First-principles data

One NO molecule in SiO2 in non-crystalline form was studied in transition-state theory on rev-vdW-DF2 on r²SCAN+rVV10 geometries (remark: not checked against measurements; a learned potential made the glass; the search can miss sites where the gas takes an electron or reacts; uncertain by an order of magnitude or more; a real film may be far more permeable), where its log10 of the permeability in mol/(m s Pa) (dilute gas, 25 °C, median over 5 cells) equals -27.5, its log10 of the permeability in mol/(m s Pa) (dilute gas, 200 °C, median over 5 cells) equals -23.1, its log10 of the permeability in mol/(m s Pa) (dilute gas, 400 °C, median over 5 cells) equals -20.7 and its log10 of the permeability in mol/(m s Pa) (dilute gas, 900 °C, median over 5 cells) equals -18.2.